Calculated properties

ordered RuGe0.125Si0.875 [P4/mmm], neutral silicon vacancy (V_Si) (site 5 of 5), 32-atom supercell, referenced to the pure elements by revTPSS (remark: doubtful: it includes the strain energy of another functional's geometry) -> defect formation enthalpy ΔHf 2.1 eV
ordered Cd0.25Hg0.75Te [P-4m2], zinc-for-mercury substitution (Zn_Hg) (site 2 of 2), sublattice concentration 1/12 by DFT-r2SCAN -> ΔE_sub -0.6 eV
Zr3CN2 [P-6m2], oxygen-for-carbon substitution (O_C), sublattice concentration 1/6 by DFT-HSE06 -> ΔE_sub -4.4 eV
Ba2CaPt7B2 [C2/m], neutral platinum vacancy (V_Pt) (12-fold site), 36-atom supercell, referenced to the pure elements by DFT-PBEsol -> defect formation enthalpy ΔHf 1.8 eV
CoNiCu [P4mm] by DFT-PBEsol -> magnetic moment 0.7 Bohr magnetons per atom
Ru6NiAl7 [R-3], tin-for-aluminum substitution (Sn_Al) (next to 2 Ni and 6 Ru), sublattice concentration 1/14 by DFT-HSE06 -> average DOS within approximately ±0.4 eV of the Fermi level 0.352 states/eV per atom
Co4InSe8 [F-43m], Bi substituting for In, 1 in 4 by r2SCAN+SOC (remark: doubtful: it includes the strain energy of another functional's geometry) -> ΔE_sub 1.6 eV
CdHgZnSe3 [Cm] by DFT-r2SCAN -> average electron effective mass 0.06 m_0
Y8Sn5Bi [I-4], neutral H interstitial, 28-atom cell, from the pure elements by BLYP (remark: doubtful: it includes the strain energy of another functional's geometry) -> defect formation enthalpy ΔHf -0.2 eV
TiRh2, (010) slab, ca. 8 Å thick by DFT-HSE06 -> work function Φ 4.3 eV
PdNi, (11-20) slab, t ≈ 8 Å, outermost Pd atoms replaced with Pt by HSE03 -> calculated energy band gap 0.0 eV
hexagonal Ti3Sn(0001) surface, 4.7 Å thin film by PET-MAD-S 1.6 (machine-learned potential) -> surface energy γ 1.7 J/m2
Mg3LaY2Ir3 [Amm2] by HSE12 -> calculated energy band gap 0.0 eV
Ba4SbBiO(1 0 0) surface [I4mm], 10.4 Å thin film by DFT-r2SCAN -> EA 1.7 eV
D019 WCo3 [P63/mmc], germanium-for-tungsten substitution (Ge_W), sublattice concentration 1/6 by DFT-PBEsol (remark: doubtful) -> net spin magnetic moment per cell 1.089 μB
MgRh4Se8 [F-43m], (001) surface, 10.4 Å film by PET-MAD-S 1.6 (machine-learned potential) -> surface energy γ 0.4 J/m2
KLi2LuSb2 [P-3m1], (11-20) surface, 11.5 Å film by HSEsol -> EA 2.7 eV
SnCd2HgSe4 [I-4] by DFT-HSE06 -> volume per atom 31 Å³ per atom
wurtz-kesterite Li2CoSnS4, sodium-for-lithium substitution (Na_Li) (site 2 of 2), sublattice concentration 1/8 by DFT-r2SCAN -> net spin magnetic moment per cell 12 μB, maximum spin magnetic moment on a single atom 2.422 μB
Ta2WMo3N4(1 1 0) surface [P4mm], 4.2 Å thin film by DFT-r2SCAN -> average nearest-neighbour interatomic distance 2.096 Å, z_max − z_min of the slab's atomic positions 2.578 Å, minimum distance between any two atoms 2.048 Å
delafossite copper(I) gallium oxide(10-10) surface [R-3m], 5.1 Å thin film by HISS+SOC -> EA 5.0 eV
RbCl3 [P-1], S substituting for Cl (site 2 of 3), 1 in 18 by HLE16 -> net spin magnetic moment per cell 1.002 μB, maximum spin magnetic moment on a single atom 0.517 μB
Nb2V2C3(0 0 1) surface [C2/m], 5.0 Å thin film by HSE03 -> average DOS within approximately ±0.2 eV of the Fermi level 0.353 states/eV per atom
NiAgSe3 [C2/m], (010) surface, 11.6 Å film by DFT-r2SCAN -> average nearest-neighbour interatomic distance 2.416 Å, z_max − z_min of the slab's atomic positions 10.46 Å, minimum distance between any two atoms 2.301 Å